Calculated properties

## ruthenium metal (Ru) (space group P6_3/mmc, hexagonal), Ru-site Zr at the energy barrier top for 1/3[-12-10] shear on (10-10)
RPBE on r2SCAN geometries results
remark: not checked against measurements; the reference site may not be converged
E_seg at the site nearest the fault plane, negative for binding: -0.919 eV

## Al (space group Fm-3m), Nb on Al's site at the top of the slip by 1/6[11-2] on (111)
RPBE on r2SCAN geometries results
remark: not checked against measurements; the reference site may not be converged
E_seg at the site nearest the fault plane, negative for binding: 0.042 eV

## carborundum (SiC) (space group P6_3mc, hexagonal), substitutional Hf on the Si site at the (4,2) single Shockley stacking fault on the (0001) plane, 6H polytype, Zhdanov notation read towards the Si face, charge state 0
HSE06 on r2SCAN geometries results
remark: not checked against measurements
E_seg at the site nearest the fault plane, negative for binding: 0.190 eV
segregation energy at the lowest-energy site near the fault (negative = bound): -0.011 eV

## Rh (space group Fm-3m), interstitial C at the intrinsic stacking fault on (111)
PBEsol on r2SCAN geometries results
remark: not checked against measurements
minimum segregation energy over the fault sites (E_seg < 0 when bound): 0.205 eV
segregation energy at the lowest-energy site near the fault (negative = bound): 0.013 eV

## Co/Si-terminated CoSi(100) with one Si atom in the outermost plane replaced by Cl, chlorine relaxes away from the ideal site
r2SCAN+rVV10 on rescaled rev-vdW-DF2 geometries results
remark: the same calculation in rev-vdW-DF2 missed its lab check on pure metals; the slab may have a lower magnetic state; reference state: run without spin, though it may be magnetic
ΔE_seg (this site minus the equivalent site at 4.4 Å depth): -5.01 eV

## Cu (space group Fm-3m), Co on Cu's site at the top of the slip by 1/6[11-2] on (111)
r²SCAN results
remark: not checked against measurements
E_seg at the site nearest the fault plane, negative for binding: 0.037 eV
segregation energy at the lowest-energy site near the fault (negative = bound): -0.001 eV
Δγ per 1% of sites (dilute random solution estimate): 2.2 mJ/m²

## titanium disilicide (TiSi2) (space group Fddd, orthorhombic), Ti-site Mg at a (001) planar stacking fault (SF), fault vector 1/4[110], cell axes ordered b < a < c
r²SCAN results
remark: not checked against measurements
E_seg at the site nearest the fault plane, negative for binding: -0.159 eV

## Al3Sc (space group Pm-3m), Hf on Al's site at the antiphase boundary on (111), with a shift of 1/2[1-10]
RPBE on r2SCAN geometries results
remark: not checked against measurements
E_seg at the site nearest the fault plane, negative for binding: -0.322 eV
segregation energy at the lowest-energy site near the fault (negative = bound): -1.437 eV